Simulation summary

Calculations on cleavage of the SiF2-Si back bond (the Si-Si bond) by aqueous HF2⁻ and NH4⁺ on an edge of a ten-atom Si cluster capped with H, representing a Si(100) face (3 extra explicit H2O, [preassociated etchant] = 1 M, associative alternative to the lowest-energy path found) with r2SCAN-D4/SMD//B3LYP-D4 (remark: this method missed its lab check; rough, as a constrained structure stands in for a saddle) yield a free energy of activation ΔG_act (25 °C, max. rise from reactants or any prior minimum) of 40.5 kJ/mol. Calculations on the insertion reaction SiH(CH3)3 + SiCl2 → CH3Si(CH3)2SiHCl2 in the gas phase with transition-state theory with Eckart tunneling on PW6B95-D3(BJ)//ωB97X-D3(BJ) (remark: the same calculation in ωB97M-V missed its lab check on rates; may be far slower at low pressure) yield a log10 of the bimolecular rate constant in cm³/(molecule·s) at 100 °C (high-pressure limit) of -20.7, a log10 of the bimolecular rate constant in cm³/(molecule·s) at 200 °C (high-pressure limit) of -19.4, a log10 of the bimolecular rate constant in cm³/(molecule·s) at 300 °C (high-pressure limit) of -18.6 and a log10 of the bimolecular rate constant in cm³/(molecule·s) at 400 °C (high-pressure limit) of -17.9. With self-consistent HSE06 on r2SCAN+rVV10 geometries, we obtain for a shorted capacitor of polar (Pca21) ZrO2 (001) between N-ended WN(0001) electrodes (8 cation planes thick, NiAs-type WN strained to fit the film, abrupt single-domain model, polarization counted from cubic fluorite) (remark: not checked against measurements; the electrode is strained by up to 6.8%; an electrode reconstructed; a hybrid is unreliable in the metal) an out-of-plane electric field in the film (negative when opposite to the polarization) of 12.6 MV/cm. Calculations on gaseous ZrH4 (name: zirconium tetrahydride) with binary-encounter-Bethe (BEB) theory on G0W0 levels//ωB97X-D3(BJ) (remark: not checked against measurements) yield a Maxwell-averaged electron ionisation rate coefficient ⟨σv⟩ at T_e = 2 eV of 2.6e-16 m³/s, a Maxwell-averaged electron ionisation rate coefficient ⟨σv⟩ at T_e = 3 eV of 2.2e-15 m³/s, a Maxwell-averaged electron ionisation rate coefficient ⟨σv⟩ at T_e = 5 eV of 1.4e-14 m³/s and a Maxwell-averaged electron ionisation rate coefficient ⟨σv⟩ at T_e = 10 eV of 6.2e-14 m³/s. Calculations on the reaction Si3H8(g) → SiH(SiH3)2* + H* (dissociative adsorption; SiH(SiH3)2 goes to the Sn atom and H to the Ge atom) at neighbouring atoms of two dimers in one row (bare Ge and bare Sn) on clean Ge(001)-2×1 (2.56 nm² cell) with r2SCAN+rVV10 (remark: a state with two lone dangling bonds may have a lower, spin-polarized form) yield a zero-point correction to ΔE_rxn, from the separated reactants to the product of 0.00 eV. Calculations on an interstitial molybdenum atom (Mo(i)) in CN4Si2 (space group Aea2) with r2SCAN meta-GGA yield a Q_Bader(Mo), q = -3 of 1.55 e and a Q_Bader(Mo), q = -4 of 1.42 e. Calculations on an extra Mo atom in amorphous sp²-bonded BN (charge +3, mean over cells' lowest sites) with r2SCAN meta-GGA (remark: the glass is a bond-switching model; the guest binds to a flaw of the glass in some cells) yield a Bader effective charge of Mo, positive for electron loss of 1.68 e and a net spin moment of 2.3 μB. With r2SCAN on HSE06 geometries, we obtain for a hydrogen–tellurium defect pair (H(i)–Te(P)) in zinc-blende GaP (Q = +1, S = 1/2, point group ~Cs) (remark: this charge is never the stable one) a total spin-up minus spin-down population of the Ga atoms of 0.46 electrons, a total spin-up minus spin-down population of the H atoms of 0.20 electrons, a total spin-up minus spin-down population of the P atoms of 0.33 electrons and a total spin-up minus spin-down population of the Te atoms of 0.01 electrons. Calculations on an ordered monolayer of the thiol C18H38S (R-SH → RS* + ½ H2, R = octadecyl) on bare (100)-oriented ZrN surface (coverage 3.18 molecules nm⁻², 1 per surface cell) with rev-vdW-DF2 (remark: this kind of calculation missed its lab check) yield a monolayer thickness (top atom of the uncoated surface to top atom of the molecules, excluding H) of 14.7 Å. With binary-encounter-Bethe (BEB) theory on G0W0 levels//ωB97X-D3(BJ), we obtain for gaseous GaMe(NH2)2 (name: diamido(methyl)gallium) (remark: not checked against measurements) an incident electron energy at maximum ionization cross section of 77 eV. Calculations on an interstitial platinum atom (Pt(i)) in wurtzite BeO with r2SCAN meta-GGA (remark: the spin is unsure; a lower state may be missing) yield an unpaired electron count at charge -4 of 0.0, a Pt site-projected magnetic moment inside the PAW augmentation sphere, defect charge +3 of 0.56 μB and a Pt site-projected magnetic moment inside the PAW augmentation sphere, defect charge +1 of 0.62 μB. With RPBE//r2SCAN+rVV10, we obtain for the reaction La(OH)2* + F* → La vacancy + LaF(OH)2(g) at a top La atom (originally bonded to 9 F) on LaF3(0001) (1.33 nm² cell) (remark: not checked against measurements) an energy cost of releasing the etch product from the surface into the gas phase of 3.17 eV. Calculations on perovskite SrTiO3 with 2 Na for Sr and 2 Nb for Ti in 8 formula units (one quasi-random cell, stress-free, space group P1, pseudocubic axes a ≤ b ≤ c, single domain at 0 K and fixed strain) with r2SCAN+rVV10 with PBEsol's Born charges and ε∞ (remark: this method missed its lab check; functionals give different space groups; seems to include a switch that may be irreversible; the cell is polar, so this may be a frozen ferroelectric's response; its force constants are noisier than usual; omits the quantum motion that keeps real SrTiO3 non-polar) yield a ΔP_a at E = 1 MV/cm (softer polarity) of 28.06 μC/cm² and a stored energy density at 1 MV/cm along a (softer field polarity) of 9.26 J/cm³. With B3LYP-D4/C-PCM, we obtain for the third transition state in the aqueous oxidation of the Si-Si bond of Si(OH)3-Si(SiH3)(GeH3)2 (a cluster model of SiGe) by peracetic acid (3 further explicit waters, etchant at 1 mol/L, multistep oxidation; at this point: Si-O forms, Si-Si breaks, O-O breaks and H transfer) a Si-Si bond distance (bond to the leaving group) of 2.426 Å and an imaginary frequency magnitude of 424 cm-1. With HSE06+D3(BJ), we obtain for an O vacancy with 2 La in place of 2 Hf beside it near the interface of amorphous HfO2 on monolayer WS2 (1.1 angstroms inside the HfO2 (amorphous) from interface 1) (remark: one site in one model) a net spin moment, q = +2 of 0.00 μB. With transition-state theory with Eckart tunneling on r2SCAN-D4//ωB97X-D3(BJ), we obtain for the gas-phase oxidative addition Rh(EtCp) + CH4 → RhH(EtCp)(CH3) (remark: the same calculation in ωB97M-V missed its lab check on rates; needs a change of spin, so may be far slower; may be far slower at low pressure; a path in another spin may be far faster) a log10(k_∞/cm³ molecule⁻¹ s⁻¹) at 100 °C on the singlet surface of -10.7, a log10(k_∞/cm³ molecule⁻¹ s⁻¹) at 200 °C on the singlet surface of -11.3, a log10(k_∞/cm³ molecule⁻¹ s⁻¹) at 300 °C on the singlet surface of -11.6 and a log10(k_∞/cm³ molecule⁻¹ s⁻¹) at 400 °C on the singlet surface of -11.9.